Calculated properties

Ca3NiTi8F40 in Cm | PBE0 | heat of formation -3.59 eV/atom
PdIn15Se16S8 in P1 | r2SCAN+rVV10 | heat of formation -0.56 eV/atom
NaZnGe in P2_1/c | DFT-r2SCAN | heat of formation -0.14 eV/atom
CaYRh2 in P4/mmm | r2SCAN+rVV10 | heat of formation -0.61 eV/atom
Cu3AuGa in Pnma | DFT-r2SCAN | heat of formation -0.08 eV/atom
monoclinic potassium hexachlorostannate | DFT-r2SCAN | heat of formation -1.73 eV/atom [experiment: K2SnCl6 (Fm-3m): formation enthalpy -1518 kJ/mol (single crystal, 298 K)]
RbInTe2 in I4/mcm | r2SCAN+rVV10 | heat of formation -0.90 eV/atom
Pd3Te4 in R-3m | vdW-DF-cx | heat of formation -0.32 eV/atom
silver metasilicate (Ag2SiO3) in P2_12_12_1 | r2SCANh | heat of formation -1.60 eV/atom
Pb31OsSe32 in Fmm2 | r2SCAN+rVV10 | heat of formation -0.60 eV/atom
hexaiodobenzene (C6I6) in P2_1/c | r2SCAN+rVV10 | heat of formation 0.46 eV/atom
SrMg15Ta8N24 in P1 | r2SCANh | heat of formation -1.26 eV/atom